First-principles data

At the r²SCAN+rVV10 level, the etch step (*O)2HfF2 + HF(g) + H2O(g) → (*O)HfF3 + *OH + H2O(g) (HF breaking the Hf-O back bond, with H2O as the proton's relay; once the site has reacted with 1 HF; Hf in place of the reacting Si atom; the site also has a dative bond to *OH) on hydroxylated α-cristobalite SiO2(101) (4.9 OH/nm², single silanols) (in-plane cell area of 1.63 nm²) shows a slab HOMO energy vs. vacuum before the reaction step of -8.31 eV, a pre-reaction lowest unoccupied energy level of the slab with respect to vacuum of -1.82 eV, a highest occupied energy level of the slab relative to vacuum after the reaction step and removal of any gaseous product of -8.26 eV and a vacuum-aligned lowest unoccupied level of the product slab, free of gaseous products of -1.99 eV.